{"formula": "Ba2YAuO6", "sg": "Fm-3m", "case": "neutral V_O, 40-atom cell, from the pure elements", "xc": "mBEEF", "remark": "doubtful: it includes the strain energy of another functional's geometry", "ΔE_f [eV]": 1.8}
{"formula": "Ti4NbMo3C4", "sg": "R3m", "case": "neutral C vacancy (next to 2 Mo, 1 Nb and 3 Ti), 24-atom cell, from the pure elements", "xc": "PBEsol", "ΔE_f [eV]": 2.0}
{"formula": "Ca2Cu3AlGe4", "sg": "P-4m2", "case": "neutral Cu_Ge (site 1 of 3), 30-atom cell, from the pure elements", "xc": "HSE06", "remark": "doubtful: it includes the strain energy of another functional's geometry", "ΔE_f [eV]": 0.3}
{"formula": "SnSi3C", "sg": "Cm", "case": "neutral V_Si (site 4 of 6), 30-atom cell, from the pure elements", "xc": "PBEsol", "remark": "doubtful: this method may have relaxed the cell to another structure than the given one", "ΔE_f [eV]": -1.2}